At the DFT (r2SCAN) level, amorphous Si35Mg29Ta24Al12 oxynitride with 40% N (remark: a learned potential made the glass) shows an energy of formation of -2.145 eV atom⁻¹. According to DFT (r2SCAN), amorphous Ta45Si40Y15 oxynitride with 40% N (remark: a learned potential made the glass) has an energy of formation of -2.227 eV atom⁻¹. At the DFT (r2SCAN) level, Mg0.65Si0.35O0.675N0.45 glass (remark: a learned potential made the glass) shows an energy of formation of -2.099 eV atom⁻¹. According to r2SCAN+D3, As20Sb20Se60 glass (remark: a learned potential made the glass) has an energy of formation of -0.107 eV atom⁻¹. At the r2SCAN+D3 level, amorphous Ge18Si6Te76 (remark: a learned potential made the glass) shows an energy of formation of 0.0642 eV atom⁻¹. At the DFT (r2SCAN) level, Si0.81Ta0.19O1.275N0.547 glass (remark: a learned potential made the glass) shows an energy of formation of -2.258 eV atom⁻¹. At the DFT (r2SCAN) level, 39.7La2O3-41.3SiO2-19Al2O3 glass (mol%) (remark: a learned potential made the glass) shows an energy of formation of -3.397 eV atom⁻¹. At the r2SCAN+D3 level, Ge20S80 glass (remark: a learned potential made the glass) shows an energy of formation of -0.139 eV atom⁻¹. At the r2SCAN+D3 level, Ge25As9S66 glass (remark: a learned potential made the glass) shows an energy of formation of -0.225 eV atom⁻¹. At the r2SCAN+D3 level, amorphous Ge22Si19S29.5Se29.5 (remark: a learned potential made the glass) shows an energy of formation of -0.362 eV atom⁻¹. At the r2SCAN+D3 level, Ge16Te84 glass (remark: a learned potential made the glass) shows an energy of formation of 0.0850 eV atom⁻¹. At the r2SCAN+D3 level, Ge21S79 glass (remark: a learned potential made the glass) shows an energy of formation of -0.144 eV atom⁻¹. According to r2SCAN+D3, Ge25Sb24S51 glass (remark: a learned potential made the glass) has an energy of formation of -0.168 eV atom⁻¹. According to DFT (r2SCAN), 72.6MgO-22.3Al2O3-5.1Ta2O5 glass (mol%) (remark: a learned potential made the glass) has an energy of formation of -2.94 eV atom⁻¹. At the r2SCAN+D3 level, As24Ge11.5Te56.1Se8.4 glass (remark: a learned potential made the glass) shows an energy of formation of 0.0644 eV atom⁻¹. According to DFT (r2SCAN), 34.2Al2O3-21.9La2O3-31.2SiO2-12.7Ta2O5 glass (mol%) (remark: a learned potential made the glass) has an energy of formation of -3.246 eV atom⁻¹. At the r2SCAN+D3 level, Si20Ga5S75 glass (remark: a learned potential made the glass) shows an energy of formation of -0.433 eV atom⁻¹. According to r2SCAN+D3, Ge18Si10S72 glass (remark: a learned potential made the glass) has an energy of formation of -0.333 eV atom⁻¹. At the r2SCAN+D3 level, As24Sb13Ge11.5Se25.8Te25.8 glass (remark: a learned potential made the glass) shows an energy of formation of -0.0161 eV atom⁻¹. According to r2SCAN+D3, As25Ga15S60 glass (remark: a learned potential made the glass) has an energy of formation of -0.283 eV atom⁻¹. At the DFT (r2SCAN) level, 71SiO2-17.4Al2O3-11.6Y2O3 glass (mol%) (remark: a learned potential made the glass) shows an energy of formation of -3.12 eV atom⁻¹. According to DFT (r2SCAN), 58.7Al2O3-41.3MgO glass (mol%) (remark: a learned potential made the glass) has an energy of formation of -3.064 eV atom⁻¹. At the DFT (r2SCAN) level, 26.7Al2O3-39.6MgO-28.4SiO2-5.3Y2O3 glass (mol%) (remark: a learned potential made the glass) shows an energy of formation of -3.082 eV atom⁻¹.